DFT results

reaction Mo(C₆H₆)(CO)₂(g) → Mo(CO)₂(g) + C₆H₆(g) | PBE0-D3(BJ)//ωB97X-D3(BJ) (remark: not checked against measurements; a ground state's spin is unsure) | bond dissociation energy (BDE) at 0 K: 2.89 eV
unimolecular decomposition of RuO₂H₂(g) to Ru(O)H₂(g) and O(g) | r²SCAN-D4//ωB97X-D3(BJ) (remark: not checked against measurements) | bond dissociation energy (BDE) at 0 K: 5.62 eV
gas-phase dissociation MgH(NEtMe) → MgH + NEtMe | PBE0-D3(BJ)//ωB97X-D3(BJ) (remark: not checked against measurements) | bond dissociation energy (BDE) at 0 K: 2.77 eV
reaction Fe(CO)₂(NO)(g) → Fe(CO)₂(g) + NO(g) | B2GP-PLYP-D3(BJ)//ωB97X-D3(BJ) (remark: not checked against measurements; the double hybrid and the other functionals disagree; spin-contaminated) | bond dissociation energy (BDE) at 0 K: 1.02 eV
reaction SiH₃OO(g) → O₂(g) + SiH₃(g), parent molecule: silylperoxyl radical | ωB97M-V//ωB97X-D3(BJ) (remark: not checked against measurements) | bond dissociation energy (BDE) at 0 K: 2.14 eV
gas-phase dissociation Rh(MeCp)(C2H4)2 → Rh(MeCp)(C2H4) + C2H4 | PBE0-D3(BJ)//ωB97X-D3(BJ) (remark: not checked against measurements) | bond dissociation energy (BDE) at 0 K: 1.70 eV
gas-phase dissociation Mo(OMe)3 → Mo(OMe)2 + OCH3 | CCSD(T)//ωB97X-D3(BJ) (remark: not checked against measurements; a ground state's spin is unsure) | bond dissociation energy (BDE) at 0 K: 3.97 eV
unimolecular decomposition of TiF₃Cl(g) to TiF₃(g) and Cl(g) | CCSD(T)//ωB97X-D3(BJ) (remark: not checked against measurements; some of this molecule's thresholds have a large triples correction) | bond dissociation energy (BDE) at 0 K: 4.07 eV